## added oxygen atom in amorphous Ti47N33O20, in one cell, at the highest saddle of the easiest endless path, with nearby atoms Ti 1.93, Ti 2.00, Ti 2.08, Ti 2.15 Å away
r2SCAN results
remark: a learned potential made the glass; no mode is imaginary here, as the unstable one also moves the host
O vibrational frequency (frozen host, lowest of three modes): 341 cm-1
second-highest of the three vibrational frequencies of O in the frozen host: 465 cm-1
frequency of the highest of three localized O vibrations with the host held fixed: 530 cm-1